Calculated properties

Zr2IrAuSn2 (space group R3m, no. 160), (11-20) surface plane, d_slab = 6.8 Å / DFT (LDA) / WF 4.51 eV